[HSE06 ΔSCF on r²SCAN+rVV10 geometries] bare, unpassivated amorphous InGaZnO4, surface O atom (bonded to Ga, and to Si of the adsorbate; 0.4 Å above the adsorbate-free surface's top heavy atom) beside reacted SiH3(NMe2) (split into C2H8NSi (on O and Zn) and H (on Ga)), adsorption density 0.86 nm⁻² (remark: its lab check passed, but had no case like this; one small patch, and a learned potential made the glass; other products may be lower): O 1s XPS binding energy referred to the vacuum level of the surface before adsorption and calibrated to a single measured peak = 537.20 eV, O 1s core-level shift with respect to the substrate line = 1.15 eV
[r²SCAN (VASP)] Si [P63/mmc], In on Si's site at the I3 (T2) stacking fault on (0001), defect charge of -1: Bader charge on In at the site closest to the fault plane = 0.2 e, d_min(In–Si) at the site closest to the fault plane = 2.507 angstrom, off-site shift Δr(In) at the site closest to the fault = 0.02 angstrom, Bader charge of In far from the fault = 0.2 e, d_min(In–Si) far from the fault = 2.515 angstrom, distance of the In atom from its ideal site in the bulk-like region far from the fault = 0.01 angstrom
[rev-vdW-DF2] SiHF3 on a C54 TiSi2(131) surface terminated by both Si and Ti atoms (indexed with a < b < c) (remark: this method missed its lab check on binding energies; some starts fell apart, so it may be short-lived): ΔG_ads (harmonic approximation, 200 °C, 10 Pa) = -0.05 eV, ΔG_ads (harmonic approximation, 300 °C, 10 Pa) = 0.20 eV, ΔG_ads (harmonic approximation, 400 °C, 10 Pa) = 0.45 eV
[r2SCAN] regular In-O bond near the boundary between an amorphous SiO2 layer and its amorphous InGaZnO4 underlayer (model 2), 0.4 Å into the amorphous SiO2 from interface 1, total charge 0, reaction: In-O + H2O → In-OH + H-O (remark: one path at one site in one model; the bonds that change differ from those named; an end point may not be fully relaxed; the path dips below its end; not checked against measurements): final-state energy relative to the isolated neutral site and gas-phase H2O = 1.59 eV
[r2SCAN] amorphous 1:1:4 indium-gallium-zinc oxide, Zn atom (neighbours O at 1.91 and 1.93 Å; H at 1.64 Å; nearest metal Zn at 2.57 Å; 1.64 Å from the defect) at an O vacancy holding one H (charge -1; as H on metal; the missing O was bonded to 4 Zn; nearest metals Zn at 1.1 Å, Zn at 1.6 Å, Zn at 2.2 Å, Zn at 3.2 Å and Zn at 3.3 Å) (remark: such values missed their lab check; a learned potential made the glass; metals trap two of the electrons, and in HSE06 such forms are almost never as stable as charge +1; includes a lasting rearrangement of the glass): electric quadrupole interaction constant C_Q(⁶⁷Zn) = 33.2 MHz, electric field gradient asymmetry parameter = 0.06
[scalar-relativistic CCSD(T)] isolated neutral Ar–Pb atom pair, lowest-energy electronic solution found, head-on encounter, energy as ECM (remark: not checked against measurements): minimum internuclear distance at a collision energy of 300 eV = 0.882 angstrom, minimum internuclear distance at a collision energy of 1000 eV = 0.635 angstrom, minimum internuclear distance at a collision energy of 3000 eV = 0.4427 angstrom
[r2SCAN] amorphous ternary oxide containing gallium and zinc in a mole ratio of 1 to 2, Ga atom (bonded to 4 O at 1.80 to 1.90 Å), pristine, quenched model 2 (remark: such values missed their lab check; a learned potential made the glass; the sign means little, as η is near 1): C_Q (e²qQ/h) of ⁷¹Ga = 13.9 MHz, electric field gradient asymmetry parameter = 0.93
[r²SCAN-D4/SMD//B3LYP-D4 with no outer waters] aqueous conversion of [Ru(C2H3O3)(H2O)4]²⁺ (octahedral, doublet, ligand bound by 1 alcohol OH and 1 carboxyl O, protonated at coordinated alcohol O) to [Ru(C2H4O3)(OH)(H2O)4]²⁺ (octahedral, doublet, ligand bound by 1 carboxyl O, protonated at alcohol O and carboxyl O), balanced by liquid water; ligand, in any protonation state: glycolate (remark: not checked against measurements): standard free energy change ΔG° at 25 °C = 18.6 kJ/mol
[RPBE on r²SCAN geometries] B2Zr [P6/mmm], Ni_i diffusion (remark: not checked against measurements; may not be converged with the cell's size): dissolution energy of Ni at the rate-limiting saddle point (reference: bulk nickel) = 7.34 eV
[ωB97X-D3(BJ)] gaseous Ni(acac)2⁺, doublet, cation of: bis(acetylacetonato)nickel (remark: a ground state's spin is unsure): net Hirshfeld charge on the Ni atom = 0.34 e, least positive Hirshfeld charge on one acetylacetonato ligand = 0.06 e, most positive Hirshfeld charge on one acetylacetonato ligand = 0.60 e, Hirshfeld spin density on Ni = 0.05, lowest Hirshfeld spin population on one acetylacetonato ligand = 0.01, highest Hirshfeld spin population on one acetylacetonato ligand = 0.94
[harmonic transition-state theory on RPBE//rev-vdW-DF2] C2H6* dissociation to C2H5* + H* at the (110) surface of molybdenum (remark: the reactant is unbound in this method, so this means little): log10 kf(200 °C) in s⁻¹ = 3.5, log10 kf(300 °C) in s⁻¹ = 4.9, log10 kf(400 °C) in s⁻¹ = 5.9
[r²SCAN+rVV10] amorphous phase of Si2N2O, reaction Si-N + HF → Si-F + H-N of one molecule with one Si-N bond, one scissile bond of 1.75 Å selected for a low-lying transition state, with 4 N around the target Si and 3 Si around the leaving N, whose other bonds are at 115° and 154° to it (remark: a learned potential made the glass; the attacked bond doesn't fully break): theoretical Eg(Γ) at the transition state = 4.20 eV, theoretical product-state energy gap of the cell at the Gamma point = 3.99 eV
[PBEsol] wurtzite-structure GaN with 16.7% of its cation sites occupied by La, zero external stress, random alloy modelled by one Ga40La8N48 SQS (remark: not checked against measurements): unit-cell edge length a = 3.316 angstrom, c = 5.329 angstrom
[r²SCAN on PBEsol geometries] Al3Pt2 [P-3m1], randomly placed Pt vacancies, defect-to-lattice-site ratio 6.0:100, corresponding to 15% of the platinum positions: N(EF) = 0.19 states/(eV atom)
[r²SCAN+rVV10] hexagonal BN, Li at an interstitial site (Li_i) (remark: a lower state may be missing): number of unpaired electrons in the +1 charge state = 0.0, number of unpaired electrons in the 0 charge state = 1
[CCSD(T)//PBE0-D3(BJ)] gas-phase reaction Si(nPr)(OMe)3 + NH3 → Si(NH2)(OMe)3 + C3H8: reaction enthalpy at 298 K = -66.9 kJ/mol
[PBEsol] Cu [Fm-3m], solute Sn on the (111) surface, unreconstructed vicinal (557), A-type steps, 12.4 Å terraces, Sn adatom attached to the step, one per 7.6 Å of step length: height h above the ideal (unrelaxed) step edge = 0.13 angstrom, lateral distance from the unrelaxed step edge (positive towards the lower terrace) = 2.23 angstrom, shortest tin-copper distance = 2.62 angstrom
[r2SCAN] amorphous ternary oxide containing gallium and zinc in a mole ratio of 1 to 1, Ga atom (bonded to 5 O; 2.36 Å from the defect) at interstitial H (charge -1; as a hydroxyl; nearest metals Ga at 2.4 Å, Zn at 2.4 Å, Zn at 2.7 Å, Zn at 3.1 Å and Zn at 3.2 Å) (remark: not checked against measurements; a learned potential made the glass; metals trap two of the electrons, and in HSE06 such forms are almost never as stable as charge +1; includes a lasting rearrangement of the glass; without the cell's charged background, about 0.2 eV higher per unit of positive charge; with the core hole its sign may differ): initial-state ΔBE(Ga 1s) vs. the Ga mean in the defect-free film = -0.17 eV, Ga 1s BE shift (initial state only, same atom, defective minus pristine) = 0.17 eV
[r2SCAN] monoclinic HfO2 [P21/c], defect pair of H at an interstitial site and a Sc-on-Hf substitution (H_i–Sc_Hf), C1 geometry, q = 0: d(H–O) at the defect = 0.985 angstrom, H...O separation between the hydrogen of the defect and the closest acceptor it points towards = 1.812 angstrom, net spin magnetic moment = 0 μ_B
[transition-state theory on optB88-vdW//r²SCAN+rVV10] clean Ru(0001), reaction [C4H7O2]* + Hf(NMe2)4 → NMe2* + [C4H7O2]Hf(NMe2)3* (Hf(NMe2)4 = tetrakis(dimethylamido)hafnium) at a full inhibitor layer of butanoic acid (bound by nPrCOOH → C4H7O2* + ½ H2; 6.3 per nm²), lateral cell area 1.57 nm², under 10 Pa of gas (remark: not checked against measurements; a surface atom is drawn up, over an unknown barrier; from a constrained structure, not a true saddle; its electronic state is in doubt; with estimated vibrations): log10 of the first-order rate constant for reaction of the adsorbed species, in s⁻¹, at 250 °C = -75.6
[r²SCAN+rVV10] Ir(111) surface carrying 7.9 adsorbed iodine atoms per nm², with no termination before adsorption, surface unit cell of 0.76 nm² (remark: this method missed its lab check on level shifts): vacuum level relative to the Fermi level = 4.57 eV, ΔΦ relative to the unmodified surface = -1.08 eV
[PBEsol (partly with r²SCAN force constants) + T-matrix and Boltzmann transport] AsGa, S-on-As substitution (SAs), [defect] = 1×10²⁰ cm⁻³, q = +1, ignoring scattering from mobile carriers (remark: the same calculation in r2SCAN missed its lab check on dopants that give free carriers): mode-averaged phonon scattering rate at 0.5 THz due solely to defect-induced mass disorder = 0.0050 ns⁻¹, mode-averaged phonon scattering rate at 1 THz due solely to defect-induced mass disorder = 0.090 ns⁻¹, mode-averaged phonon scattering rate at 1.5 THz due solely to defect-induced mass disorder = 0.65 ns⁻¹, mode-averaged phonon scattering rate at 2 THz due solely to defect-induced mass disorder = 3.7 ns⁻¹, mode-averaged phonon scattering rate at 3 THz due solely to defect-induced mass disorder = 12 ns⁻¹, mode-averaged phonon scattering rate at 4 THz due solely to defect-induced mass disorder = 3.4 ns⁻¹
[ωB97X-D3(BJ)] gaseous SiH2ClBr⁺, doublet, cation of: bromochlorosilane: net Hirshfeld charge on the Si atom = 0.51 e, Hirshfeld atomic charge of each H = 0.00 e, net Hirshfeld charge on the Cl atom = 0.14 e, net Hirshfeld charge on the Br atom = 0.35 e, Hirshfeld spin density on Si = 0.01, Hirshfeld spin population ρ_spin of each H = 0.00
[r2SCAN] added gallium atom in sp²-hybridized amorphous BN, charge +3, Fermi level at the gap centre, ⟨lowest-energy site⟩ averaged over the simulation cells (remark: not checked against measurements; the glass is a bond-switching model; the glass settled further in some cells; charge or spin leaves the guest in some cells; an electronic state is unsure): solution energy referenced to bulk Ga = 3.99 eV, solution energy relative to an isolated Ga atom = 1.16 eV
[rev-vdW-DF2] hydroxyl-terminated α-Al2O3(0001) (15.3 μ-OH/nm²), band of the O-H stretch of OH bonded to two Al (the lower in wavenumber of 2 such; 4 modes per cell) at the reacting site before the step O-H* + HfI4 → O-HfI3* + HI, 1.4 nm² supercell (remark: not checked against measurements): IR intensity per cell from the dynamic dipole normal to the surface = 27 km/mol
[r²SCAN with half a core hole] amorphous 1:3:6 indium-gallium-zinc oxide, O atom (neighbours Zn at 1.91 Å (which has 3 O), Zn at 1.96 Å (5 O), In at 2.08 Å (4 O); 2.77 Å from the defect) at an O vacancy (charge 0; the missing O was bonded to 1 In, 1 Ga and 2 Zn; nearest metals Ga at 1.7 Å, Zn at 1.7 Å, Zn at 1.9 Å, In at 2.8 Å and Ga at 3.5 Å) (remark: such values missed their lab check; a learned potential made the glass): chemical shift of the O K absorption edge onset vs. the same atom with the defect absent = -0.64 eV, ΔE_centroid (O K-edge XAS, relative to the same atom without the defect) = 0.12 eV
[ωB97X-D3(BJ)] gaseous OsO3⁻, doublet, anion of: osmium trioxide: E_ZPE = 0.213 eV
[DD-PBE0 on HSE06 geometries] Ge, single vacancy (VGe), at the measured lattice, charge -1, spin 1/2, about Cs symmetry, nucleus: Ge with 3 Ge at 2.51 to 2.53 Å, 3.35 Å from the atom with the most spin (remark: probably depends on the cell's size; sensitive to the k-mesh): Voronoi atomic spin population ρ = 0.010 electrons
[r2SCAN] Cl substituting for Co at the Σ3 (112)[1-10] symmetric tilt grain boundary in fluorite CoSi2, one solute atom per 1.04 nm² (remark: not checked against measurements; the fracture surfaces are metastable; the host has moments that may be an artifact): Rice-Wang ΔW_sep per solute, most favorable free-surface site on either side of the fracture (< 0 embrittling) = -5.16 eV, work of separation with solute minus that without, per area (solute at the most stable site of either fracture surface) = -0.80 J m⁻², surface binding energy of the solute with respect to a substitutional site in bulk CoSi2, most stable site on either fracture surface, negative for binding = -5.69 eV
[rev-vdW-DF2] clean W(110), ordered monolayer of the alcohol C18H38O (R-OH → RO* + ½ H2, R = octadecyl), 2-molecule cell, 4.04 molecules/nm² (remark: this kind of calculation missed its lab check; such changes were mostly too negative): coating-induced work function change = -2.16 eV
[r²SCAN+rVV10//rev-vdW-DF2] the reaction CH3NHCCH2* → CH2CNHCH2* + H* on Co/Si-terminated CoSi(100) (remark: not checked against measurements; the slab's lower magnetic state isn't used): ΔrE for separately adsorbed species = 0.33 eV
[rev-vdW-DF2] solid Hf(C8H13O3)2(OiPr)2 (C8H13O3 has SMILES CC([O-])=CC(=O)OC(C)(C)C), crystalline molecular solid, C2/c symmetry, primitive-cell Z = 2 (remark: this method missed its lab check on differences between like compounds; this functional's sublimation energies depend on the pseudopotentials): sublimation energy at 0 K without ZPE = 141.9 kJ/mol, enthalpy of sublimation at 298 K = 138.3 kJ/mol, intermolecular cohesive energy (molecules fixed in their crystal conformation) = 151.6 kJ/mol, molecular relaxation energy (gas-phase minimum minus isolated molecule at its crystal geometry) = -9.7 kJ/mol